When a Zn atom (bonded to 4 O; 3.28 Å from the defect) at an O vacancy (charge 0; the missing O was bonded to 2 In and 1 Ga; nearest metals In at 1.5 Å, In at 2.0 Å, Ga at 2.9 Å, Ga at 3.2 Å and In at 3.2 Å) in underdense amorphous InGaZnO4 of density 5.53 g/cm³ is calculated with r²SCAN (remark: not checked against measurements; a learned potential made the glass; with the core hole its sign may differ), the Zn 1s binding energy shift in the initial-state approximation, relative to the Zn mean in the pristine film is 0.55 eV and the initial-state ΔBE(Zn 1s) vs. the same atom without the defect is 0.01 eV.